First-principles data

[HISS] Zr3CuAu2Ga3Sn3 [P-1], biaxially strained by -3% in the (010) plane: volume = 18 Å3/atom
[MS-PBEl] LaOs2Al2B [P4/mmm]: formation energy per atom = -0.5 eV/atom
[rVV10] LuScTe2BrCl [Pmm2], +3% biaxial strain in the (001) plane, other dimensions held (remark: without LO-TO splitting): ω_max(Γ) = 245 cm⁻¹
[PET-MAD-S 1.6 (machine-learned potential)] Ag2CdSiS3Te [Cm]: volume = 24 Å3/atom
[PBEsol+D3] ordered Ba0.2Sr0.4Ca0.4O [C2/m]: theoretical VBM–CBM gap = 2.9 eV
[SOGGA11] K2SrSiO4 [I-42m]: formation energy per atom = -2.0 eV/atom
[DFT (PBEsol)] Ti3TaN [Pm-3m]: volume = 14 Å3/atom
[DFT (r2SCAN)] ScBiO4 [Cmmm]: unit-cell parameter a = 6.735 Å, unit cell dimension b = 6.992 Å, unit-cell parameter c = 3.282 Å, density ρ = 6.831 g/cm^3, mean nearest-neighbour (NN) spacing = 2.090 Å
[DFT (PBEsol)] ordered Hf0.25Zr0.75H2 [I4/mmm]: B0 = 145 GPa
[hybrid DFT (HSE06)] Ca2MgAl3 [R-3m]: DOS near EF (about ±0.2 eV) = 0.456 states/eV per atom, Voigt–Reuss–Hill shear modulus = 36.61 GPa, VRH Young's modulus = 87.98 GPa, single-crystal elastic constant C11 = 97.23 GPa, single-crystal elastic constant C12 = 28.60 GPa, single-crystal elastic constant C13 = 20.35 GPa
[DFT (PBEsol)] HfRuNiSi2 [I-4m2]: volume = 14 Å3/atom
[DFT (PBEsol)] Ni2PdPt3Sb6 [R-3]: formation energy per atom = -0.4 eV/atom
[DFT (PBEsol)] B2NP [Pmn2_1], sheared by +5.4% between the [100] and [010] axes: mean nearest-neighbour (NN) spacing = 1.663 Å, minimum distance from P to its nearest neighbors = 1.851 Å, largest P–ligand distance in the first coordination shell = 1.962 Å
[DFT (r2SCAN)] Zn2InNO2 [Cmc2_1]: average electron effective mass = 0.10 m₀
[MACE-MPA-0 (machine-learned potential)] PtAg8 [I4/mmm]: formation energy per atom = 0.0 eV/atom
[DFT (r2SCAN)] RhPt2Mg3 [P4/mmm]: lowest Γ-point phonon frequency excluding acoustic modes (imaginary reported as negative) = 86.01 cm⁻¹
[DFT (r2SCAN)] VSe2 [R3m], at a pressure of 4 GPa: magnetic moment per atom = 0.3 Bohr magnetons per atom
[SOGGA] cubic ReO3 [Pm-3m], at 12 GPa: lowest Γ-point phonon frequency excluding acoustic modes (imaginary reported as negative) = 361.9 cm⁻¹
[PBEsol+DMFT] Ni3Pd [Fmmm]: largest local d moment surviving at long times in the paramagnet = 0.474 Bohr magnetons, largest equal-time local magnetic moment of any d shell = 1.046 Bohr magnetons, quasiparticle mass enhancement factor m*/mb = 2.703
[DFT (PBEsol)] Fe9Ge [C2/m], at 10 GPa: magnetic moment per atom = 1.8 Bohr magnetons per atom
[DFT (r2SCAN)] AuGeSb [P3m1], at the lattice parameters of AuGeAs: DOS near EF (about ±0.2 eV) = 0.371 states/eV per atom, mean magnitude of the group velocity on the Fermi surface = 12.61 10⁵ m/s
[DFT (r2SCAN)] ordered In0.5Ga0.5S [I4/mcm]: lowest Γ-point phonon frequency excluding acoustic modes (imaginary reported as negative) = 48.70 cm⁻¹
[DFT (r2SCAN)] AgCuZnAl [F-43m]: formation energy per atom = -0.1 eV/atom
[DFT-LDA] Cd2HgS2Te [Imm2], biaxially strained by +1.5% in the (010) plane: strain-induced change in total energy = 3.305 meV atom⁻¹, average in-plane stress (σxx + σyy)/2 (tensile > 0) = 1.286 GPa